First-principles data

We ran r2SCAN+U+rVV10 on triclinic MnAg2RbBr6 (No. 1) and found that its main component Vzz of the EFG tensor at Rb is 1.90 ×10²¹ V/m², its quadrupole asymmetry parameter for rubidium is 0.82, its unsigned quadrupole coupling constant (QCC) of Rb is 6.13 MHz, its highest Rb NQR frequency is 3.40 MHz, its main component Vzz of the EFG tensor at Mn is 3.26 ×10²¹ V/m² and its quadrupole asymmetry parameter for manganese is 0.24.

We ran r2SCAN+rVV10 on tetragonal ordered Cs0.5Rb0.5SrBi (No. 99) and found that its main component Vzz of the EFG tensor at Cs is 0.026 ×10²¹ V/m², its quadrupole asymmetry parameter for cesium is 0.00, its unsigned quadrupole coupling constant (QCC) of Cs is 0.0022 MHz, its highest Cs NQR frequency is 0.0005 MHz, its main component Vzz of the EFG tensor at Rb is -0.86 ×10²¹ V/m² and its quadrupole asymmetry parameter for rubidium is 0.00.